An O atom (bonded to 3 In and 1 Zn at 2.06 to 2.19 Å) in a-InGaZnO<sub>4</sub> (cooling rate 270 K/ps) (defect-free, quenched sample 3) was studied in LAK on r2SCAN geometries (remark: such values missed their lab check; a learned potential made the glass), where its quadrupole coupling C_Q of ¹⁷O equals 3.01 MHz.